Computed values

Formula & Theory & Remark & Result \\
\hline
Sc₂C(0001)/AgAlSe₂(101) & r2SCAN+rVV10 & this method failed a lab check: work of separation & work of separation 2.05 J/m^2 \\
CoSi₂(111)/Na₃OCl(100) & r2SCAN+rVV10 & this method failed a lab check: work of separation & work of separation 1.61 J/m^2 \\
NbB(001)/Au(111) & r2SCAN+rVV10 & - & work of separation 2.90 J/m^2; smallest cross-interface atomic separation 2.20 angstrom; V_CPD -1.69 eV \\
LiTl(110)/Ta(110) & r2SCAN+rVV10 & - & work of separation 2.31 J/m^2; smallest cross-interface atomic separation 2.86 angstrom; V_CPD -1.31 eV \\